[binary-encounter-Bethe (BEB) theory on G0W0 levels//ωB97X-D3(BJ)] gaseous SiCl(NH2)3, name: triaminochlorosilane (remark: not checked against measurements): total electron impact ionisation cross-section at 70 eV = 14.8 Å², total electron impact ionisation cross-section at 100 eV = 14.4 Å², total electron impact ionisation cross-section at 200 eV = 11.3 Å², total electron impact ionisation cross-section at 500 eV = 6.61 Å², total electron impact ionisation cross-section at 1000 eV = 3.99 Å²
[binary-encounter-Bethe (BEB) theory on G0W0 levels//ωB97X-D3(BJ)] gaseous GeCl3(NEt2), name: trichloro(diethylamino)germane (remark: not checked against measurements): total electron impact ionisation cross-section at 70 eV = 26.8 Å², total electron impact ionisation cross-section at 100 eV = 25.9 Å², total electron impact ionisation cross-section at 200 eV = 20.1 Å², total electron impact ionisation cross-section at 500 eV = 11.6 Å², total electron impact ionisation cross-section at 1000 eV = 6.97 Å²
[binary-encounter-Bethe (BEB) theory on G0W0 levels//ωB97X-D3(BJ)] gaseous GeCl2(C2H4), name: dichloro(ethylene)germanium (remark: not checked against measurements): total electron impact ionisation cross-section at 70 eV = 16.4 Å², total electron impact ionisation cross-section at 100 eV = 15.5 Å², total electron impact ionisation cross-section at 200 eV = 11.8 Å², total electron impact ionisation cross-section at 500 eV = 6.66 Å², total electron impact ionisation cross-section at 1000 eV = 3.97 Å²
[binary-encounter-Bethe (BEB) theory on Hartree-Fock orbitals with an ωB97M-V threshold] gaseous SnF(hmds), name: (bis(trimethylsilyl)amido)fluorotin (remark: not checked against measurements): total electron impact ionisation cross-section at 70 eV = 29.3 Å², total electron impact ionisation cross-section at 100 eV = 28.4 Å², total electron impact ionisation cross-section at 200 eV = 22.4 Å², total electron impact ionisation cross-section at 500 eV = 13.1 Å², total electron impact ionisation cross-section at 1000 eV = 7.90 Å²
[binary-encounter-Bethe (BEB) theory on G0W0 levels//ωB97X-D3(BJ)] gaseous Se(SMe)2, name: bis(methanethiolato)selenium (remark: not checked against measurements): total electron impact ionisation cross-section at 70 eV = 19.0 Å², total electron impact ionisation cross-section at 100 eV = 17.8 Å², total electron impact ionisation cross-section at 200 eV = 13.3 Å², total electron impact ionisation cross-section at 500 eV = 7.48 Å², total electron impact ionisation cross-section at 1000 eV = 4.45 Å²
[binary-encounter-Bethe (BEB) theory on G0W0 levels//ωB97X-D3(BJ)] gaseous Ti(SiMe3)Cl3, name: trichloro(trimethylsilyl)titanium (remark: not checked against measurements): total electron impact ionisation cross-section at 70 eV = 27.0 Å², total electron impact ionisation cross-section at 100 eV = 25.9 Å², total electron impact ionisation cross-section at 200 eV = 20.1 Å², total electron impact ionisation cross-section at 500 eV = 11.5 Å², total electron impact ionisation cross-section at 1000 eV = 6.94 Å²
[binary-encounter-Bethe (BEB) theory on Hartree-Fock orbitals with an ωB97M-V threshold] gaseous Sb(SMe)3, name: tris(methanethiolato)antimony (remark: not checked against measurements): total electron impact ionisation cross-section at 70 eV = 24.1 Å², total electron impact ionisation cross-section at 100 eV = 22.7 Å², total electron impact ionisation cross-section at 200 eV = 17.1 Å², total electron impact ionisation cross-section at 500 eV = 9.62 Å², total electron impact ionisation cross-section at 1000 eV = 5.73 Å²
[binary-encounter-Bethe (BEB) theory on Hartree-Fock orbitals with an ωB97M-V threshold] gaseous Zr(OMe)4(PH3), name: tetramethoxo(phosphine)zirconium (remark: not checked against measurements): total electron impact ionisation cross-section at 70 eV = 25.4 Å², total electron impact ionisation cross-section at 100 eV = 25.3 Å², total electron impact ionisation cross-section at 200 eV = 20.7 Å², total electron impact ionisation cross-section at 500 eV = 12.4 Å², total electron impact ionisation cross-section at 1000 eV = 7.60 Å²
[binary-encounter-Bethe (BEB) theory on G0W0 levels//ωB97X-D3(BJ)] gaseous Mg(OEt)2, name: diethoxomagnesium (remark: not checked against measurements): total electron impact ionisation cross-section at 70 eV = 18.5 Å², total electron impact ionisation cross-section at 100 eV = 18.1 Å², total electron impact ionisation cross-section at 200 eV = 14.4 Å², total electron impact ionisation cross-section at 500 eV = 8.52 Å², total electron impact ionisation cross-section at 1000 eV = 5.17 Å²
[binary-encounter-Bethe (BEB) theory on G0W0 levels//ωB97X-D3(BJ)] gaseous SiMe3(vinyl), name: vinyltrimethylsilane (remark: not checked against measurements): total electron impact ionisation cross-section at 70 eV = 18.5 Å², total electron impact ionisation cross-section at 100 eV = 17.7 Å², total electron impact ionisation cross-section at 200 eV = 13.7 Å², total electron impact ionisation cross-section at 500 eV = 7.84 Å², total electron impact ionisation cross-section at 1000 eV = 4.71 Å²
[binary-encounter-Bethe (BEB) theory on G0W0 levels//ωB97X-D3(BJ)] gaseous SiMe(vinyl), name: methyl(vinyl)silicon (remark: not checked against measurements): total electron impact ionisation cross-section at 70 eV = 12.5 Å², total electron impact ionisation cross-section at 100 eV = 11.8 Å², total electron impact ionisation cross-section at 200 eV = 8.94 Å², total electron impact ionisation cross-section at 500 eV = 5.07 Å², total electron impact ionisation cross-section at 1000 eV = 3.03 Å²
[binary-encounter-Bethe (BEB) theory on G0W0 levels//ωB97X-D3(BJ)] gaseous SiH(NSi2H6), name: (disilylamido)hydridosilicon (remark: not checked against measurements): total electron impact ionisation cross-section at 70 eV = 14.7 Å², total electron impact ionisation cross-section at 100 eV = 13.7 Å², total electron impact ionisation cross-section at 200 eV = 10.2 Å², total electron impact ionisation cross-section at 500 eV = 5.71 Å², total electron impact ionisation cross-section at 1000 eV = 3.39 Å²
[binary-encounter-Bethe (BEB) theory on G0W0 levels//ωB97X-D3(BJ)] gaseous OsO3F, name: fluorotrioxoosmium (remark: not checked against measurements): total electron impact ionisation cross-section at 70 eV = 9.56 Å², total electron impact ionisation cross-section at 100 eV = 9.98 Å², total electron impact ionisation cross-section at 200 eV = 8.84 Å², total electron impact ionisation cross-section at 500 eV = 5.67 Å², total electron impact ionisation cross-section at 1000 eV = 3.57 Å²
[binary-encounter-Bethe (BEB) theory on G0W0 levels//ωB97X-D3(BJ)] gaseous SnMe(NMe2), name: (dimethylamido)(methyl)tin (remark: not checked against measurements): total electron impact ionisation cross-section at 70 eV = 16.8 Å², total electron impact ionisation cross-section at 100 eV = 15.9 Å², total electron impact ionisation cross-section at 200 eV = 12.2 Å², total electron impact ionisation cross-section at 500 eV = 6.94 Å², total electron impact ionisation cross-section at 1000 eV = 4.16 Å²
[binary-encounter-Bethe (BEB) theory on G0W0 levels//ωB97X-D3(BJ)] gaseous GaH2Et, name: ethyldihydridogallium (remark: not checked against measurements): total electron impact ionisation cross-section at 70 eV = 10.2 Å², total electron impact ionisation cross-section at 100 eV = 9.85 Å², total electron impact ionisation cross-section at 200 eV = 7.90 Å², total electron impact ionisation cross-section at 500 eV = 4.82 Å², total electron impact ionisation cross-section at 1000 eV = 3.01 Å²
[binary-encounter-Bethe (BEB) theory on G0W0 levels//ωB97X-D3(BJ)] gaseous MoCl(OMe), name: chloro(methoxo)molybdenum (remark: not checked against measurements): total electron impact ionisation cross-section at 70 eV = 14.3 Å², total electron impact ionisation cross-section at 100 eV = 13.9 Å², total electron impact ionisation cross-section at 200 eV = 11.1 Å², total electron impact ionisation cross-section at 500 eV = 6.52 Å², total electron impact ionisation cross-section at 1000 eV = 3.95 Å²